{"formula": "GeCrTe₃", "sg": "R3̄, rhombohedral", "case": "2D slab, 1-layer-thick film", "xc": "r²SCAN+rVV10", "conduction-band effective mass [m_e]": 0.34}
{"formula": "ordered Sc₀.₈Al₀.₁In₀.₁N", "sg": "P4/m, tetragonal", "xc": "DFT (PBEsol)", "remark": "doubtful", "conduction-band effective mass [m_e]": 0.35}
{"formula": "TiSiC₂", "sg": "P3m1, trigonal", "xc": "DFT-LDA", "remark": "doubtful", "conduction-band effective mass [m_e]": 0.25}
{"formula": "tungsten disulphide (WS₂)", "sg": "P6₃/mmc, hexagonal", "case": "2D slab, layer count 2", "xc": "PBE+D3(BJ)", "conduction-band effective mass [m_e]": 0.60}
{"formula": "ordered Sc₀.₆In₀.₄N", "sg": "C2/m, monoclinic", "xc": "DFT (PBE)", "conduction-band effective mass [m_e]": 0.57}
{"formula": "GaTeCl", "sg": "Pnnm, orthorhombic", "case": "2D slab, layer count 2", "xc": "r²SCAN+D3(BJ)-ATM", "conduction-band effective mass [m_e]": 0.31}
{"formula": "LiNbS₃", "sg": "R3̄, rhombohedral", "xc": "DFT (PBEsol)", "conduction-band effective mass [m_e]": 0.84}
{"formula": "ordered ZnSn₀.₅Si₀.₅O₃", "sg": "R3, rhombohedral", "xc": "DFT-LDA", "conduction-band effective mass [m_e]": 0.27}
{"formula": "WMoS4", "sg": "Cm", "case": "sheet, 2 layers", "xc": "PBE+D3(BJ)", "remark": "doubtful", "conduction-band effective mass [m_e]": 0.78}
{"formula": "rock-salt sodium fluoride", "sg": "Fm3̄m, cubic", "xc": "vdW-DF-cx", "conduction-band effective mass [m_e]": 0.56}
{"formula": "Na₃In₂CoO₆", "sg": "C2/m, monoclinic", "xc": "DFT (PBEsol)", "remark": "doubtful", "conduction-band effective mass [m_e]": 4.03}
{"formula": "Mg2TiSnO6", "sg": "R3", "xc": "DFT (PBEsol)", "conduction-band effective mass [m_e]": 0.76}